First-principles data

the aqueous cleavage of the Si-H bond of Si(GeH3)(OH)2-H (a cluster model of SiGe) by OH⁻, 3 further explicit waters, etchant at 1 mol/L, associative path by r²SCAN-D4/SMD//B3LYP-D4 (remark: this method missed its lab check) => Gibbs free energy of the reactant complex relative to the separated reactants at 25 °C -18.1 kJ mol⁻¹, ΔG$_{TS1}$ relative to the sum of the isolated reactants (Si–O bond making, T = 25 °C) 32.2 kJ mol⁻¹, relative Gibbs energy of the intermediate adduct (25 °C, separated reactants taken as zero) 2.0 kJ mol⁻¹, ΔG(TS2, Si–H cleavage + H transfer) vs. separated reactants at 25 °C 29.3 kJ mol⁻¹, product-complex free energy at 25 °C, referenced to the free reactants -106.4 kJ mol⁻¹
barium titanium oxide (P4mm, No. 99), tetragonal perovskite structure, in tension along [100], other stresses relaxed by r2SCAN (remark: in r2SCAN the structure is unstable, or nearly so, even before it's strained) => transverse strain ε$_⊥$ orthogonal to [010] and the load under an applied tensile strain of 1% -0.5 %, transverse strain ε$_⊥$ orthogonal to [010] and the load under an applied tensile strain of 2.5% -1.2 %, transverse strain ε$_⊥$ orthogonal to [010] and the load under an applied tensile strain of 5% -2.1 %, transverse strain ε$_⊥$ orthogonal to [010] and the load under an applied tensile strain of 7.5% -2.8 %, transverse strain ε$_⊥$ orthogonal to [010] and the load under an applied tensile strain of 10% -3.3 %, transverse strain ε$_⊥$ orthogonal to [010] and the load under an applied tensile strain of 12.5% -3.8 %
SiO$_2$(101) (α-cristobalite, OSiMe3: 2.4 nm⁻², OH: 2.4 nm⁻²), surface C atom (bonded to 3 H, and to C of the adsorbate; 1.2 Å below the adsorbate-free surface's top heavy atom) beside reacted tBuCOOH (turned into C6H13O2 (with CH3 from the slab, on Si)), coverage 0.61 per nm² by r²SCAN+rVV10 (remark: one of several forms of this termination; other products may be lower) => bond length d(C-H) 1.09 angstrom, C–C_ads bond length 1.52 angstrom
InGaZnO$_4$ (amorphous, quench rate = 3 K/ps), H atom (neighbours In at 1.77 Å (which has 3 O), Ga at 1.94 Å (4 O); nearest O at 2.30 and 2.65 Å) at an O vacancy holding one H (charge 0; as H on metal; the missing O was bonded to 3 In; nearest metals In at 2.1 Å, In at 2.1 Å, In at 2.2 Å, Zn at 2.9 Å and Ga at 3.5 Å) by HSE06 on r²SCAN geometries (remark: not checked against measurements; a learned potential made the glass; it may ionize in a larger cell; this form is never the stable one in HSE06) => ¹H isotropic hyperfine parameter a 101 MHz, ¹H hyperfine coupling tensor principal component (smallest in magnitude) 98.0 MHz, intermediate-magnitude principal value of the ¹H hyperfine tensor 100 MHz, principal hyperfine parameter A$_{ii}$ of ¹H (largest in magnitude) 104 MHz
neutral H atom interacting with a neutral N atom in vacuum, lowest electronic state found, classical scattering by the repulsive part of the potential, by centre-of-mass energy by scalar-relativistic ωB97M-V (remark: not checked against measurements) => momentum-transfer cross section at 100 eV 0.379 Å², momentum-transfer cross section at 300 eV 0.142 Å², momentum-transfer cross section at 1000 eV 0.0333 Å²
aqueous conversion of [Ce(C3H3O4)(OH)(H2O)6]²⁺ (square antiprismatic, singlet, ligand bound by 1 carboxyl O, protonated at carboxyl O) to [Ce(C3H3O4)(OH)(H2O)6]²⁺ (tricapped trigonal prismatic, singlet, ligand bound by 2 carboxyl O, protonated at carboxyl O), ligand, in any protonation state: malonate by ωB97M-V/SMD//B3LYP-D4 with no outer waters (remark: not checked against measurements) => ΔG° at 25 °C 0.8 kJ mol⁻¹
crystalline SrF$_2$ (Fm-3m), etch reaction SrF2(s) + 2 CH4(g) → Sr(CH3)2(g) + 2 HF(g) by RPBE//r²SCAN+rVV10 (remark: only r2SCAN+rVV10 has a lab check's verdict) => overall ΔE per removed atom 8.69 eV
elemental tantalum (Im$\bar{3}$m, No. 229), in tension along [111], other stresses relaxed by PBEsol (remark: not checked against measurements; in r2SCAN an instability sets in before the peak) => critical engineering strain ε$_c$ at peak tensile stress 35 %
gallium mononitride (P6$_3$mc, No. 186), γ-line for a rigid shift of 1/3[$\bar{1}$$\bar{1}$23] on the (11$\bar{2}$2) plane, between atomic planes 1.02 Å apart by r2SCAN (remark: not checked against measurements) => unstable SFE with out-of-plane relaxation only 3331 mJ/m², u$_{max}$/u$_{slip}$ on the γ-line, with relaxation only perpendicular to the slip plane 0.75, peak restoring shear stress from the GSFE curve, normal-only relaxation 37.98 GPa
Ti2AlC MAX phase (P63/mmc) by r2SCAN => lattice constant a 3.055 angstrom, unit-cell parameter c 13.715 angstrom; vs expt.: a = 3.06, c = 13.62 Å (H phase, Cr2AlC type)
the aqueous cleavage of the Si-Si bond of SiH2(SiH3)-SiH3 (a cluster model of silicon) by water (helped by NH3), 3 further explicit waters, etchant at 1 mol/L, associative path by r²SCAN-D4/SMD//B3LYP-D4 (remark: this method missed its lab check) => Gibbs free energy of the reactant complex relative to the separated reactants at 25 °C 28.2 kJ mol⁻¹, ΔG$_{TS1}$ relative to the sum of the isolated reactants (Si–O bond making, T = 25 °C) 71.9 kJ mol⁻¹, ΔG of the first intermediate (adduct) vs. separated reactants at 25 °C 66.9 kJ mol⁻¹, ΔG(TS2, Si–Si cleavage) vs. separated reactants at 25 °C 83.2 kJ mol⁻¹, relative Gibbs energy ΔG of INT2 (bond cleaved, incoming group bound to the central atom, 25 °C, separated reactants as zero) 69.5 kJ mol⁻¹, free energy of the third activated complex (H transfer) relative to the sum of the individual reactant free energies at 25 °C 64.4 kJ mol⁻¹
H interstitial near the amorphous HfO$_2$/amorphous InGaZnO$_4$ interface, 0.3 Å into the amorphous HfO2 from interface 1, bonded to 1 O at charge +1, bonded to 1 In + 1 Zn at charge -1, Fermi level at the VBM of amorphous InGaZnO4, against H2 molecules by r2SCAN (remark: one site in one model; its depth differs with its charge; not checked against measurements) => formation energy (q = -1) 2.99 eV
clean (010) face of orthorhombic NiSi (Pnma, shortest axis b), Cl atom (in ClH2Si; bonded to Si, and to Ni of the surface) of reacted SiH2Cl2 (split into ClH2Si (on Ni and Si) and Cl (on Si)), coverage 0.89 per nm² by r²SCAN ΔSCF on r²SCAN+rVV10 geometries (remark: not checked against measurements; the thin slab distorts; the surface is metastable, as it has a lower form; other products may be lower) => Cl 2p3/2 BE shift (after adding the work function of the surface without adsorbates, reference: Cl attached to Si in SiH$_2$Cl$_2$ vapor) -2.28 eV, initial-state contribution to the chlorine 2p3/2 chemical shift from chlorine bonded to silicon in SiH$_2$Cl$_2$ vapour, corrected by adding the adsorbate-free substrate's work function 0.33 eV, core-hole screening part of the Cl 2p3/2 CLS relative to Cl bonded to Si in an isolated SiH$_2$Cl$_2$ molecule, with the pre-adsorption surface work function added to the binding energy -2.61 eV
an isolated pair of neutral Cu and Rh atoms, lowest electronic state found, spin-unrestricted by scalar-relativistic Hartree-Fock (remark: unlike r2SCAN's) => 2M_S at R = 0.4 Å 2, 2M_S at R = 0.45 Å 2, 2M_S at R = 0.5 Å 2, 2M_S at R = 0.6 Å 2, 2M_S at R = 0.7 Å 2, 2M_S at R = 0.8 Å 2
molecular O$_2$ at an interstitial site in a-Ga-Zn-O (Ga:Zn atomic ratio 1:2), at a site beside a void where it rests at charge 0 as a triplet O2 molecule, with O bonded to no metal, and O bonded to no metal, Fermi level at the conduction band minimum, against O2 gas by HISS (remark: a learned potential made the glass; not checked against measurements, and a related check on crystals missed; without dispersion; one site in one model; includes a lasting rearrangement of the glass) => defect formation energy, q = -2 -2.20 eV
Ga$_2$O$_3$ (amorphous), Ga atom (neighbours O at 1.91, 1.92, 1.94, 2.04 and 2.10 Å; nearest metal Ga at 2.98 Å; 4.47 Å from the defect) at an O vacancy (charge +1; the missing O was bonded to 3 Ga; nearest metals Ga at 1.7 Å, Ga at 2.0 Å, Ga at 2.8 Å, Ga at 3.1 Å and Ga at 3.4 Å) by r2SCAN (remark: not checked against measurements; a learned potential made the glass; it may ionize in a larger cell; this method's Ga and In couplings were 30 to 70% too small in two measured radicals; the isotropic part lacks core polarization; this form is never the stable one in HSE06) => isotropic hyperfine coupling a$_{iso}$ of gallium-69 490 MHz, ⁶⁹Ga hyperfine tensor principal component with the smallest absolute value 481 MHz, principal value of A(⁶⁹Ga) with the second-largest magnitude 481 MHz, principal ⁶⁹Ga HFCC (largest in magnitude) 508 MHz